Computed values

DFT-LDA run on ordered Mg0.5Zn0.5O (Cm), +1% biaxial strain in the (010) plane finished: electron band mass = 0.25 m_e
DFT (PBE) run on GeZr2O6 (C222) finished: electron band mass = 0.72 m_e
r2SCAN meta-GGA run on Ag2Li3F5 (Immm), +0.8% biaxial strain in the (001) plane finished: electron band mass = 0.94 m_e
DFT (PBE) run on ordered Sn1.5Ge1.5N4 (Pm) finished: electron band mass = 0.17 m_e